Simulation summary

Formula, Case, Functional, Remark, Result
the reaction Al(C2H5)Cl* → AlCl* + C2H5* on Al/Ru-terminated RuAl(110), -, harmonic transition-state theory on rev-vdW-DF2, this method missed its lab check on barriers; an earlier saddle may be higher, "log10(k_1/s⁻¹), forward step, T = 200 °C 10.0; log10(k_1/s⁻¹), forward step, T = 300 °C 10.4; log10(k_1/s⁻¹), forward step, T = 400 °C 10.7; log10 of the reverse reaction rate per site in s⁻¹ at unit coverages and 300 °C 8.5"
a-HfO2 functionalized with OH at 6.7 groups/nm², "S atom (bonded to 2 O, and to O of the surface) of intact adsorbed SO2, coverage 0.84 per nm²", r2SCAN on r2SCAN+rVV10 geometries, "one small patch, and a learned potential made the glass", "net Bader charge of the sulfur atom in the ground state 2.45 e; Bader charge on core-ionised S, counting the hole's positive charge 1.98 e; adsorbate's uptake of Bader electrons in response to core ionisation (overstates the charge transfer) 0.58"
isolated slab of 8 cation layers cleaved from bulk Fm-3m fluorite CeO2 parallel to (110), with 2 NH3 taken up on each face per 42 Å² cell, PBEsol on r2SCAN+rVV10 geometries, not checked against measurements; sensitive to the arrangement of H, vacuum-level difference ΔE_vac between the two sides (absolute value) 0.01 eV
interstitial F at the coincidence interface of NiAl(110) with N-terminated wurtzite AlN(000-1), "one solute atom per 0.93 nm², matched at 8:11 surface cells, rotated by 12.4°, AlN strained by 3.7% and -2.7%", DFT-r2SCAN, "this method missed its lab check; an idealized interface, with no sites tried inside the AlN; a lower, rearranged form on a fracture surface isn't counted; the conductor would break within itself first", "change in ideal work of separation per segregant atom, Rice-Wang thermodynamic model, segregant on the NiAl fracture surface (negative if embrittling) -1.38 eV; areal change in work of separation caused by the solute (negative if embrittling), solute on the NiAl fracture surface -0.24 J/m²"
macedonite (PbTiO3), Au_i, G0W0 from r2SCAN + r2SCAN relaxation energies, "a lower state may be missing; spin-orbit coupling matters here, and is left out; less sure for a partly filled d or f shell; the host's gap is unsure; not converged with the cell's size; not checked against measurements", charge-state transition level (3+/+) referenced to the VBM 1.34 eV
vacant O site near the boundary between non-crystalline La2O3 and non-crystalline HfO2, "5.4 Å into the amorphous HfO2 from interface 1, at a site bonded to 3 Hf", DFT-HSE06, one site in one model, "net magnetic moment (spin only) in charge state 0 0.00 Bohr magnetons; shortest Hf···Hf separation across the vacancy, charge state 0 3.12 Å"
amorphous LaAlO3 network, "reaction Al-O + HF → Al-F + H-O of one molecule with one Al-O bond, at one 1.79 Å bond picked as typical, with the attacked Al bonded to 4 O, and the leaving O to 2 Al and 1 La at angles of 93° and 126° to the bond, in the product", r2SCAN+rVV10, a learned potential made the glass; other bonds change too; the molecule falls apart with no barrier; the attacked bond doesn't fully break, "Al–O distance (attacked atom to leaving atom) 2.12 Å; r(Al_attacked–F_molecule) 1.79 Å; F–H distance (F from the molecule, H the transferred atom) 2.16 Å; O(leaving)–H(transferred) distance 1.00 Å"
a-InGaZnO4 functionalized with OH at 6.9 groups/nm², "C atom (bonded to N and 3 C; C-N 1.47 Å, C-C 1.53 Å) of intact adsorbed SiH2(NHtBu)2, coverage 0.43 per nm²", PBEsol ΔSCF on r2SCAN+rVV10 geometries, "its lab check passed, but had no case like this; one small patch, and a learned potential made the glass; the surface is metastable, as it has a lower form; a bond of the surface opens", binding energy E_b of the carbon 1s level with respect to the vacuum level of the surface without adsorbates (calibrated to one measured line) 290.64 eV
alpha-Al2O3, "(H_i + La_Al) complex, charge +1, atom: O with 1 H at 0.99 Å, 3 Al at 1.93 to 2.15 Å and 1 La at 2.59 Å, 1.0 Å from the defect", r2SCAN ΔSCF, such values missed their lab check, O 1s binding energy shift with respect to the pristine bulk 2.21 eV; initial-state contribution to the O 1s core-level shift relative to the perfect crystal 2.09 eV; core-hole screening component of the oxygen 1s XPS chemical shift vs. the defect-free crystal 0.12 eV
amorphous form of Ga2O3, "O atom (bonded to 3 Ga; 3.09 Å from the defect) (the higher in coupling of 2 such) at interstitial H (charge -1; as a hydroxyl; nearest metals Ga at 2.4 Å, Ga at 2.5 Å, Ga at 2.7 Å, Ga at 2.9 Å and Ga at 3.2 Å)", LAK on r2SCAN geometries, such values missed their lab check; a learned potential made the glass; metals trap two of the electrons; includes a lasting rearrangement of the glass, ¹⁷O quadrupolar coupling constant C_Q 5.50 MHz
(101) face of alpha-cristobalite SiO2 carrying 4.9 hydroxyls per square nanometre as single silanols, "C atom (in a molecule with no bond to the surface; bonded to 3 H and C; one of 2 alike) of intact adsorbed HNEt2, coverage 0.61 per nm²", r2SCAN ΔSCF on r2SCAN+rVV10 geometries, "not checked against measurements; at best metastable, as a reacted form is lower", core-level C 1s binding-energy shift (relative to C bonded to 3 H and C in gaseous HNEt2) -0.05 eV; initial-state part of the C 1s shift (relative to C bonded to 3 H and C in gaseous HNEt2) 0.63 eV; final-state (screening) part of the C 1s shift (relative to C bonded to 3 H and C in gaseous HNEt2) -0.68 eV
"the first transition state in the aqueous oxidation of the Si-Ge bond of SiH2-Ge on an edge of a ten-atom cage cut from silicon and capped with H, as on a (100) face, with Si elsewhere (a cluster model of SiGe) by HO2⁻", "3 further explicit waters, etchant at 1 mol/L, multistep oxidation; at this point: Si-O forms", ωB97M-V/SMD//B3LYP-D4, -, WBI of the Si–Ge bond to the leaving group 0.96; IAO atomic charge at the Si centre 0.38 e; IAO atomic charge on the departing Ge atom -0.08 e; Wiberg bond order (WBO) of the forming silicon–oxygen bond 0.19